Simulation summary

(010)-oriented Cs2PdSb2 surface (Cmcm), 22.6 Å film by LDA -> CBM depth below vacuum 1.86 eV
(110)-oriented CoHfInIr surface (F-43m), 9.0 Å film by PBEsol (remark: doubtful: the cells may be in different spin or electronic states, so their differences needn't come from the stated change) -> magnetic moment 0.03 μB per atom
Mg6NSi2 (Fm-3m), Sn(Mg), 1 in 48 by HSE06 (remark: doubtful: it includes the strain energy of another functional's geometry) -> substitutional energy 0.97 eV
(100)-oriented Br6Na3V surface (C2), 6.7 Å film by r2SCAN (remark: doubtful: the cells may differ in a second way, such as a distortion that only some of them made, so their differences needn't come from the stated change) -> surface formation energy 0.17 J m-2
Chevrel-phase Mo6S8Sr by OFR2 -> mean density of states in a window of roughly ±0.4 eV centred on EF 0.523 states/eV per atom
AtFPb, Ge(Pb) in a sheet, 1 in 8 by r2SCAN -> length of lattice vector a 4.209 angstrom, vertical distance between the top and bottom atoms 6.399 angstrom, average distance from the dopant site to its 4 nearest neighbors 2.110 angstrom, change in the in-plane area per atom -1.349 %
CoV10 (C2/m) by HSE06 -> mean density of states in a window of roughly ±0.4 eV centred on EF 0.887 states/eV per atom
C3Lu3Sc (Cc) by r2SCAN+SOC (remark: doubtful: it includes the strain energy of another functional's geometry) -> formation energy referenced to the I-43d phases of Sc4C3 and Lu4C3 7.303 meV/atom
As6Ca5LuSr3 (C2/m), far pair by r2SCAN -> energy change ΔE on forming the pair from isolated defects -0.049 eV
NiSn (P6/mmm) by PBEsol -> mean density of states in a window of roughly ±0.2 eV centred on EF 0.609 states/eV per atom
Ag2I6Tc (R-3), neutral Li(i), 36-atom cell by r2SCAN+rVV10 -> maximum host-atom displacement Δr_max 0.240 angstrom
OsRuP4 (P2/m) by r2SCAN+rVV10 -> theoretical bandgap 0.75 eV
Hf3SSe3Te2 (P3m1) by TM -> mean density of states in a window of roughly ±0.4 eV centred on EF 0.201 states/eV per atom
Cl5CsKNi (Imm2) by r2SCAN50 -> magnetic moment 0.12 μB per atom
ordered In0.625Al0.375Sb (Pm), neutral V(In) (site 3 of 5), 32-atom cell, from the pure elements by r2SCAN (remark: doubtful) -> formation enthalpy 2.68 eV
Sr3GeN3 (R-3), Sn substituting for Ge, 1 in 6 by LMBJ -> theoretical electronic gap between occupied and empty levels 1.653 eV